Computed values

Formula, System, Theory, Remark, "log10 θeq of the intact molecule at 250 °C, neglecting reactions"
a-SiO2 with an OH site density of 4.1 sites/nm², "tris(acetylacetonato)ruthenium adsorbed on a full inhibitor layer of (dimethylamino)trimethylsilane (bound by SiMe3(NMe2) + H* → SiC3H9* + C2H7N; 2.8 per nm²), less one molecule per cell,, 1.45 nm² slab cell, gas phase at 10 Pa", transition-state theory on rev-vdW-DF2//r2SCAN+rVV10, not checked against measurements; crowded by its periodic images; one patch of a glass that a learned potential made; the slab has a lower form; with estimated vibrations, -8.8
non-crystalline Si3N4 with 4.3 surface NH2 and 4.3 surface NH per square nanometer, "tricarbonyl(cycloheptatriene)molybdenum adsorbed on a full inhibitor layer of butanal (bound by butanal → C4H8O*; 0.9 per nm²), 1.16 nm² slab cell, gas phase at 10 Pa", transition-state theory on r2SCAN+rVV10, not checked against measurements; one patch of a glass that a learned potential made; the slab has a lower form; with estimated vibrations, -6.0
clean W(110) surface, "bis(ethylbenzene)molybdenum adsorbed on a full inhibitor layer of ethanol (bound by EtOH → C2H5O* + ½ H2; 6.7 per nm²), 1.48 nm² slab cell, gas phase at 10 Pa", transition-state theory on optB88-vdW//r2SCAN+rVV10, not checked against measurements; with estimated vibrations, -6.3
clean Ru(10-10) surface, "aniline adsorbed, 0.92 nm² slab cell, gas phase at 10 Pa", transition-state theory on optB88-vdW//r2SCAN+rVV10, not checked against measurements; its electronic state is in doubt; r2SCAN+rVV10's magnetism here may be an artefact, 0.0